Relaxed structures from a DFT study of a free-standing 0.87 nm thick (0001) film of TaSi2 (P6222); 4 atomic layers

They can include metastable forms, forms that only their symmetry keeps from distorting, and reference structures, such as a clean host or a free molecule. Many lattices were held, and may come from another functional.

A film (8 Si and 4 Ta atoms), relaxed in PBEsol:
12
Lattice="4.7827 0 0 2.3914 4.142 0 0 0 21.6" pbc="T T F"
Si 3.572 0.683 7.43
Si 3.651 3.418 7.43
Ta 1.244 2.052 7.567
Si 1.091 0.66 9.67
Ta 3.526 2.051 9.709
Si 6.004 3.459 9.667
Ta 2.378 0.064 11.847
Si 4.788 1.356 11.889
Si 2.365 2.869 11.887
Ta 1.232 2.04 13.988
Si 3.579 0.71 14.129
Si 3.645 3.411 14.125

A film (8 Si and 4 Ta atoms), relaxed in PBEsol:
12
Lattice="4.7827 0 0 2.3914 4.142 0 0 0 21.6" pbc="T T F"
Si 3.542 0.699 7.451
Si 3.632 3.442 7.451
Ta 1.196 2.071 7.59
Si 1.131 0.672 9.693
Ta 3.587 2.071 9.729
Si 6.044 3.47 9.693
Ta 2.391 0 11.871
Si 4.799 1.315 11.907
Si 2.375 2.827 11.907
Ta 1.196 2.071 14.01
Si 3.557 0.725 14.149
Si 3.617 3.417 14.149

A film (8 Si and 4 Ta atoms), relaxed in r2SCAN:
12
Lattice="4.7827 0 0 2.3914 4.142 0 0 0 21.6" pbc="T T F"
Si 3.564 0.702 7.423
Si 3.661 3.403 7.421
Ta 1.243 2.055 7.56
Si 1.083 0.661 9.665
Ta 3.527 2.054 9.714
Si 6.016 3.466 9.66
Ta 2.376 0.06 11.843
Si 4.789 1.34 11.896
Si 2.36 2.873 11.891
Ta 1.232 2.04 13.997
Si 3.564 0.706 14.134
Si 3.664 3.413 14.136
